First-principles data

Formula & Space group & Case & Theory & Result & observed \\
\hline
rutile titanium(IV) oxide(110) slab & P4₂/mnm & - & r2SCAN+U+rVV10 & surface energy 1.07 J m-2 & TiO2 (rutile, P42/mnm): mean surface energy 2.2 J/m² (anhydrous surface) \\
YGa6 & P4/nbm & (101) surface & r2SCAN & surface energy 0.87 J m-2 & - \\
Zn₄Ta₂O₉ & P3̄c1 & - & r2SCAN & theoretical density 7.77 g/cc; energy above the convex hull of competing phases 31 meV per atom; atomization energy per atom 5.46 eV/atom & - \\
Sr₂Rh₂Zn(001) slab & Immm & - & r2SCAN & surface energy 0.75 J m-2 & - \\
Gd(SO4)F & P21/c & - & PBEsol, at the ground state's structure & estimated energy separation from the Ce³⁺ 5d state to the conduction band minimum 1.21 eV & - \\
Ta₂MoIr & Fm3̄m & - & r2SCAN & volume per atom 16.3 Å³/atom & - \\
SrGeTeO6 & P312 & ion: Mn2+, site: Sr & r2SCAN+U, scaled to measurement & Mn²⁺ luminescence energy from r2SCAN+U 2.63 eV & - \\
LiDyW₂O₈ (lithium dysprosium tungstate) & P2/c & - & r2SCAN & volume per atom 12.1 Å³/atom & - \\
Mg₂MnPd₅(201) slab & Pbam & - & r2SCAN & r2SCAN-calculated energy of nondissociative adsorption of H₂S -0.47 eV & - \\
ThGa₂ & I4₁/amd & - & r2SCAN & rigidity modulus 71 GPa; elastic modulus (E) 172 GPa & - \\
YInS₃ & Pnma & neutral V(In), In-rich & r2SCAN & E_form 3.95 eV & - \\
Sc₃AlSi₂ & Cmcm & - & r2SCAN & average vacancy-set energy 2.20 eV & - \\
TiTaO₄ & I4₁md & - & r2SCAN & maximum local moment m_max 0.61 μB; μ_0M 0.00 T; min(E_non-FM) − E_FM -11 meV per magnetic atom & - \\
Rb₂InGe₄As₇ & Cm & - & r2SCAN & B_0 20 GPa & - \\
C₂Te₂F₆ & P2₁/c & - & r2SCAN+rVV10 & rigidity modulus 5 GPa; elastic modulus (E) 12 GPa & - \\
MgHfIr₂(331) slab & Fm3̄m & - & r2SCAN & surface energy 2.50 J m-2 & - \\